DFT results

* Cd3SSe2 (P3m1), neutral point defect V_{Se} (site 1 of 4), 36-atom supercell, referenced to the pure elements: r²SCAN formation energy E_f 3.02 eV
* Pt2Al3 (P-3m1), W substituting for Al (11-fold site), 1 in 27: mBEEF electronic DOS in a window of about ±0.4 eV centered on the Fermi energy 0.227 states/eV per atom
* ZrRhAg2 (I4/mmm), (100)-oriented surface, 5.7-Å-thick slab: HSEsol (remark: doubtful: it includes the strain energy of another functional's geometry) surface energy per unit area 2.04 J/m²
* V6NiP (P3): GGA-PBEsol average volume per atom 12.1 Å^3/atom
* Zr4GaGe7 (C2): HSE12 electronic DOS in a window of about ±0.4 eV centered on the Fermi energy 0.182 states/eV per atom
* YSc3In2N6 (C2), neutral point defect V_{Sc} (site 3 of 3), supercell of 36 atoms: DD-RSH-CAM calculated ε(lowest unoccupied) − ε(highest occupied) 0.000 eV, total magnetic moment per cell 3 μB, max. atomic spin moment ms 0.627 μB
* Sn4SbP2 (R-3m): HSE calculated band-gap energy 0.00 eV
* CsNa2TaSe4 (I-42m): GGA-PBEsol ρ_calc 4.340 g/cm³, ⟨dNN⟩ 2.681 Å, unit-cell parameter a 7.556 Å, cell parameter along the c axis 9.057 Å, avg. NN distance (Se) 2.400 Å
* ZnGa2GeO6 (P-3m1), point defect N_{O} (next to 3 Ga), 1 in every 24 substituted: HSE calculated max. energy gap near EF 0.519 eV, calculated ε(lowest unoccupied) − ε(highest occupied) 0.154 eV, total magnetic moment per cell 1 μB, max. atomic spin moment ms 0.429 μB
* ytterbium arsenide (YbAs) (Fm-3m), point defect Ti_{Yb}, 1 in every 16 substituted: r²SCAN (remark: doubtful) unit-cell parameter a 5.738 Å, doped-site bond distance d_avg, averaged over the 6 nearest neighbours 2.691 Å
* Ba2Cd2As3 (C2/m), neutral point defect V_{As} (7-fold site), 42-atom supercell, referenced to the pure elements: r²SCAN formation energy E_f 2.79 eV
* Ir3Rh5 (P4/mmm), (110)-oriented surface, 9.5-Å-thick slab: optB88-vdW (remark: doubtful) electronic DOS in a window of about ±0.2 eV centered on the Fermi energy 1.391 states/eV per atom
* Ca4LaSe5, (001)-oriented film, approx. thickness: 15 Å, orientation: {100} (parent cubic basis), substitution: Zn for outermost Ca: GGA-PBEsol (remark: doubtful) electron work function 5.32 eV
* Ba3In5 (P6_3/mmc), point defect Zn_{In} (3-fold site), 1 in every 20 substituted: HSE electronic DOS in a window of about ±0.4 eV centered on the Fermi energy 0.415 states/eV per atom
* silica (SiO2) (C2), vanadium substitutional on Si (site 4 of 4), with 12.5% vanadium: TM total magnetic moment per cell 1 μB, max. atomic spin moment ms 0.910 μB
* Cd3Hg3S2Te4 (Pm), point defect Cl_{Te} (site 2 of 4), 1 in every 8 substituted: HSE (remark: doubtful: it includes the strain energy of another functional's geometry) ΔE_sub -0.12 eV